Calculated properties

[DFT-r2SCAN] HfPtGa (#62): net moment = 0.0 μB per atom
[DFT-r2SCAN] body-centered cubic trisilver phosphate: net moment = 0.0 μB per atom
[DFT-r2SCAN] Ti₅NbC₅ (#12): net moment = 0.0 μB per atom
[DFT-r2SCAN] CeCrN₂ (#14): net moment = 0.0 μB per atom
[DFT-r2SCAN] NbRh₄Pt₄ (#139): net moment = 0.0 μB per atom
[DFT-r2SCAN] TaAu₂ (#191): net moment = 0.0 μB per atom
[r²SCAN+U+rVV10] CoSeO₃·H₂O (#14): net moment = 0.0 μB per atom
[DFT-r2SCAN] ε-titanium(II) hydride (#139): net moment = 0.0 μB per atom
[DFT-r2SCAN] Cu₃Zn (#139): net moment = 0.0 μB per atom
[DFT-r2SCAN] NdMgNi₄H₇ (#216) (remark: 4f moments left out; the magnetic order is undecided): net moment = 0.1 μB per atom
[DFT-r2SCAN] ZrIrZn (#63): net moment = 0.0 μB per atom
[DFT-r2SCAN] LiH₃As₂O₇ (#2): net moment = 0.0 μB per atom
[HSEsol] ZnAlAsS (R3m): net moment = 0.0 μB per atom
[DFT-HSE06] Zn5Se4S (I-4): net moment = 0.0 μB per atom
[DFT-r2SCAN] corundum-type gallium sesquioxide: net moment = 0.0 μB per atom
[DFT (LDA)] chalcopyrite magnesium silicon diphosphide (#122): net moment = 0.0 μB per atom
[r²SCAN+rVV10] CaAl2Si2-type BaMg₂As₂: net moment = 0.0 μB per atom
[DFT-r2SCAN] rock-salt iron(I) hydride: net moment = 1.3 μB per atom [experimental value: FeH (ε' (double hcp), P63/mmc): saturation moment per atom = 1.1 μB (0 K, approximate, x about 1)]
[r²SCAN+rVV10] PN5S3F2 (R3m): net moment = 0.0 μB per atom
[HSEsol] Sr2Sn (Pnma): net moment = 0.0 μB per atom
[DFT-r2SCAN] Sc3Sb2S (P-3m1): net moment = 0.0 μB per atom
[DFT-r2SCAN] Mn₇Fe (#225): net moment = 1.4 μB per atom
[r²SCAN+U] ZnNi₄O₈ (#166): net moment = 0.0 μB per atom
[r²SCAN+rVV10] Sr₃B₂S₆ (#15): net moment = 0.0 μB per atom
[DFT-r2SCAN] FeCoSi (#62): net moment = 1.1 μB per atom
[DFT-r2SCAN] La3In5TaO14 (P321): net moment = 0.0 μB per atom
[r²SCAN+U] CuZnW2O8 (P1): net moment = 0.0 μB per atom
[DFT-r2SCAN] CaSbF₅ (#57): net moment = 0.0 μB per atom
[r²SCAN+rVV10] SbSOF9 (Pnma): net moment = 0.0 μB per atom
[DFT-r2SCAN] CaNi₄In₆ (#121): net moment = 0.0 μB per atom
[DFT-PBEsol] rhombohedral Cu₉S₅: net moment = 0.0 μB per atom
[r²SCAN+U] NiAlW₂O₈ (#1): net moment = 0.0 μB per atom